According to DD-r2SCAN, Sr on La's site next to interstitial H in rhombohedral LaAlO3 (space group R-3c) (in its lowest form at each charge) (remark: rough, as the host's stress is far from linear; depends on the cell's size; not checked against measurements) has a relaxation volume in charge state 0 of 2.9 Å^3, a strain derivative of the formation energy in charge state 0 under tensile biaxial strain in the (001) plane of 53 meV/%, a strain sensitivity of the defect formation energy under [100] uniaxial tensile stress, signed minimum over orientations (q = 0) of 6 meV/% and a dE_f/dε for uniaxial stress ∥ [100] (ε > 0 in tension, q = 0, max. over orientations) of 18 meV/%.

At the GGA-PBEsol level, the band of the O-H stretch of hydrogen-bonded OH bonded to Ga and In (one mode per cell) at the reacting site after the step O-H* + HfCl4 → O-HfCl3* + HCl on amorphous InGaZnO4 with 6.9 OH per nm² (1.2 nm² cell) (remark: not checked against measurements; one small patch, and a learned potential made the glass; the product may have lower forms; rough, from few k-points) shows an infrared intensity per cell, sum of the two in-plane polarizations of 2600 km/mol.

According to HSE, As on Si's site next to S on O's site in alpha-quartz SiO2 (space group P3221) (charge 0, spin 1/2, about C1 symmetry, nucleus: O with 1 Si at 1.63 Å and 1 As at 1.75 Å, 3.2 Å from the atom with the most spin) has a principal component of A(¹⁷O) with the smallest absolute value of -18.9 MHz, a ¹⁷O A-tensor eigenvalue of intermediate magnitude of -20.2 MHz, a largest-magnitude principal value of the ¹⁷O hyperfine tensor of -34.7 MHz and an A_iso^core(¹⁷O) of 2.75 MHz.

According to r²SCAN, the complex formed by a B-for-Be substitution and a F-for-O substitution (B_Be–F_O) in wurtzite beryllium oxide (space group P6_3mc, no. 186) (charge -2, atom: B with 1 O at 1.46 Å and 4 Be at 1.90 to 2.02 Å, part of the defect) has a ground-state Bader charge of B of -0.68 e.